V2W2B3C (Cm) was studied in RPA@r2SCAN (remark: doubtful: the cell and its end members may not have kept one structure), where its energy of mixing from VWB2 and VWC2 in the Amm2 structure equals 134.5 meV/atom.